Calculated properties

A free-standing 0.44 nm diameter [110] nanowire of Os₂Al₃ in I4/mmm, #139 (5 atoms per unit cell, composition Al₃Os₂) was studied in PBEsol on rescaled r2SCAN geometries (remark: not checked against measurements; partly reconstructed from the ideal cut), where its E − E_bulk per atom at 0 K equals 2.035 eV atom⁻¹ and its excess energy normalized by the nominal surface area at 0 K equals 2.66 J/m^2.
Within r²SCAN, a free-standing 1.06 nm thick (110) film of OsAl in Pm-3m, #221 (5-atomic-layer-thick film) (remark: not checked against measurements) is found to have an E − E_bulk per atom at 0 K of 0.420 eV atom⁻¹ and an excess energy normalized by the nominal surface area at 0 K of 2.65 J/m^2.
Within PBEsol on rescaled r2SCAN geometries, a free-standing 0.56 nm diameter [111] nanowire of OsSi in Pm-3m, #221 (10 atoms per unit cell, composition Os₅Si₅) (remark: not checked against measurements; partly reconstructed from the ideal cut) is found to have an E − E_bulk per atom at 0 K of 1.602 eV atom⁻¹ and an excess energy normalized by the nominal surface area at 0 K of 2.85 J/m^2.
Within r²SCAN, a free-standing 3.08 nm thick (001) film of Pt2Si in I4/mmm (21 atomic layers, both faces Si-terminated) (remark: not checked against measurements) is found to have an energy per atom relative to the bulk crystal at 0 K (excess atoms referenced to diamond-structure Si) of 0.068 eV atom⁻¹ and a 0 K surface excess energy per nominal area with a diamond-cubic silicon reservoir for off-stoichiometric atoms of 1.08 J/m^2.
Within PBEsol on rescaled r2SCAN geometries, a free-standing 0.47 nm diameter [100] nanowire of HfSi₂ in Cmcm, #63 (4 atoms per unit cell, composition HfSi₃) (remark: not checked against measurements) is found to have an energy per atom relative to the bulk crystal at 0 K (excess atoms referenced to diamond-structure Si) of 1.928 eV atom⁻¹ and a 0 K surface excess energy per nominal area with a diamond-cubic silicon reservoir for off-stoichiometric atoms of 2.29 J/m^2.
A free-standing 0.43 nm diameter [0001] nanowire of WC in P-6m2 (4 atoms per repeat, as W2C2) was studied in PBEsol on rescaled r2SCAN geometries (remark: not checked against measurements; partly reconstructed from the ideal cut), where its E − E_bulk per atom at 0 K equals 2.882 eV atom⁻¹ and its excess energy normalized by the nominal surface area at 0 K equals 4.82 J/m^2.
A free-standing 1.86 nm thick (0001) film of Ti in P6₃/mmc, #194 (8-atomic-layer-thick film) was studied in r²SCAN (remark: not checked against measurements; magnetic here, unlike the bulk, perhaps spuriously), where its E − E_bulk per atom at 0 K equals 0.231 eV atom⁻¹ and its excess energy normalized by the nominal surface area at 0 K equals 1.98 J/m^2.
Within PBEsol on rescaled r2SCAN geometries, a free-standing 0.56 nm diameter [2-1-10] nanowire of Cu₂Al₃ in P-3m1, #164 (7 atoms per unit cell, composition Al₄Cu₃) (remark: not checked against measurements) is found to have a formation energy per atom relative to the bulk compound at 0 K (chemical potential of excess atoms taken from copper metal) of 0.955 eV atom⁻¹ and a surface energy per nominal area at 0 K (excess atoms referenced to Cu metal) of 1.48 J/m^2.
Within PBEsol on rescaled r2SCAN geometries, a free-standing 3.01 nm thick (111) film of TiAl in P4/mmm, #123 (slab of 13 atomic layers, Miller indices based on the 4-atom cell) (remark: not checked against measurements) is found to have an E − E_bulk per atom at 0 K of 0.125 eV atom⁻¹ and an excess energy normalized by the nominal surface area at 0 K of 1.89 J/m^2.
Within PBEsol on rescaled r2SCAN geometries, a free-standing 0.52 nm thick (010) film of PdSi in Pnma, #62 (3-atomic-layer-thick film) (remark: not checked against measurements) is found to have an E − E_bulk per atom at 0 K of 0.540 eV atom⁻¹ and an excess energy normalized by the nominal surface area at 0 K of 1.53 J/m^2.
A free-standing 1.54 nm diameter [110] nanowire of Ta in Im-3m, #229 (48 atoms in one repeat length) was studied in PBEsol on rescaled r2SCAN geometries (remark: not checked against measurements), where its E − E_bulk per atom at 0 K equals 0.849 eV atom⁻¹ and its excess energy normalized by the nominal surface area at 0 K equals 2.93 J/m^2.
A free-standing 1.54 nm diameter [110] nanowire of Nb in Im-3m, #229 (48 atoms in one repeat length) was studied in RPBE on rescaled r2SCAN geometries (remark: not checked against measurements), where its E − E_bulk per atom at 0 K equals 0.646 eV atom⁻¹ and its excess energy normalized by the nominal surface area at 0 K equals 2.15 J/m^2.